DFT results

Calculations on Ru2GeGa (space group P4/mmm) with r2SCAN yield a theoretical density of 10.59 g/cm³, a mean nearest-neighbor separation of 2.588 Å, an a of 2.998 Å, a length of lattice vector c of 6.011 Å and a mean distance between the gallium site and the 14 closest atoms of 2.783 Å.
With r2SCAN, we obtain for germanium oxide (space group P2₁/c) a computed smallest valence-to-conduction band gap at the same k-point of 4.276 eV. When GeO2 (rutile, P42/mnm) is measured, the band gap is 4.68 eV.